Calculated properties

B2 BaTe, neutral Te self-interstitial, 32-atom host supercell / DD-RSH-CAM / calculated widest gap near the Fermi level 1.169 eV / calculated gap between filled and empty levels 1.169 eV